Calculated properties

K6SrI8 (Fm-3m, cubic) by r2SCAN+rVV10 -> formation energy -1.74 eV per atom
ZrPdAuIn (F-43m, cubic) by r2SCAN -> formation energy -0.65 eV per atom
La2CoN3 (Immm, orthorhombic) by r2SCAN -> formation energy -1.06 eV per atom
Rb2AgHgF6 (Fm-3m, cubic) by r2SCAN -> formation energy -2.10 eV per atom
BaLaNiSe3 (Cmcm, orthorhombic) by r2SCAN+rVV10 -> formation energy -1.78 eV per atom
SrAlON (Pca21) by r2SCAN -> formation energy -2.21 eV per atom
Sr3PdIn2 (Pnma, orthorhombic) by r2SCAN -> formation energy -0.55 eV per atom
Na2LiNpO4 (P2/m, monoclinic) by r2SCAN -> formation energy -2.58 eV per atom
TiW (Pmma) by r2SCAN -> formation energy 0.02 eV per atom
Sc2ZrZn5 (I4/mmm, tetragonal) by r2SCAN -> formation energy -0.32 eV per atom
Sr6CdSn(BO3)6 (R-3, rhombohedral) by r2SCAN -> formation energy -2.82 eV per atom
PdAu14Ga (Amm2) by r2SCAN -> formation energy -0.05 eV per atom
Zn2V3O8 (P63mc, hexagonal) by r2SCAN+U -> formation energy -2.21 eV per atom
NpSb2 (Cmce) by r2SCAN+rVV10 -> formation energy -0.69 eV per atom
Ca2Pt6Ge (C2/m) by r2SCAN -> formation energy -0.81 eV per atom
Hf2Pt4Zn3 (C2/m) by r2SCAN -> formation energy -0.85 eV per atom
Ca2Mn2Si3O12 (I41/acd, tetragonal) by r2SCAN+U -> formation energy -2.78 eV per atom
CdZnS2 (R3m, rhombohedral) by r2SCAN -> formation energy -0.86 eV per atom
ZrTaAl (Imma) by r2SCAN -> formation energy -0.30 eV per atom
BaSr (P-6m2, hexagonal) by r2SCAN -> formation energy -0.04 eV per atom
CsMgCd3As3 (Pmm2, orthorhombic) by r2SCAN+rVV10 -> formation energy -0.48 eV per atom
Ca2Pt6Si (C2/m) by r2SCAN -> formation energy -0.91 eV per atom
Sc3MgNi2 (P4/mmm, tetragonal) by r2SCAN -> formation energy -0.33 eV per atom
Gd5O4(TeO3)2Cl3 (C2/m, monoclinic) by r2SCAN -> formation energy -2.85 eV per atom
MoCo2Zn2 (Cmmm, orthorhombic) by r2SCAN -> formation energy 0.08 eV per atom
TaNi15Cu4 (P4/mmm, tetragonal) by r2SCAN -> formation energy -0.02 eV per atom
TiCu2Au3 (P4/mmm) by r2SCAN -> formation energy -0.20 eV per atom
Hf2NbMn8Al (P3m1, trigonal) by r2SCAN -> formation energy -0.14 eV per atom
Ca2ZnBiAs (P21/m, monoclinic) by r2SCAN+rVV10 -> formation energy -0.92 eV per atom
Fe3Nb(PO4)6 (R3) by r2SCAN+U -> formation energy -2.12 eV per atom
rock-salt AmSe by r2SCAN+rVV10 -> formation energy -2.11 eV per atom
Cs2LiCl3 (Cmcm) by r2SCAN+rVV10 -> formation energy -2.26 eV per atom